At the r2SCAN level, Al2MgO6Sn in R3 shows an incompressibility of 205 GPa.
At the r2SCAN level, a film with its surfaces parallel to the (11-20) planes of Ga2Ir2MgSc (about 9 Å thick, with In for the outermost Ga) shows a work function φ of 4.25 eV.
At the MACE-MPA-0 (machine-learned potential) level, the neutral point defect H_{i} in CsH6KSi in F-43m (72-atom cell, from the pure elements) shows a ΔE_f of 0.28 eV.
According to HSE06, Co2Fe3Mn2 (110) in C2/m (3.8 Å film) (remark: doubtful: it includes the strain energy of another functional's geometry) has a surface energy γ of 1.94 J/m².
According to MACE-MPA-0+D3(BJ) (machine-learned potential), the neutral point defect Li_{i} in HfS6Se2Zr3 in P1 (24-atom cell, from the pure elements) has a ΔE_f of -2.32 eV.
At the rMS-RPBEl level, the neutral point defect V_{Co} in Co2P2Y in P-3m1 (30-atom cell) shows a density of states N(E) averaged over approximately E_F ± 0.4 eV of 0.658 states/eV per atom.
According to HSE12s, SnV7 (100) in I4/mmm (10.6 Å film) has a calculated band-gap energy of 0.00 eV.
According to PBEsol, the neutral point defect Si_{i} in Hf4N3Si in P6_3/mmc (48-atom cell) has a density of states N(E) averaged over approximately E_F ± 0.4 eV of 0.364 states/eV per atom.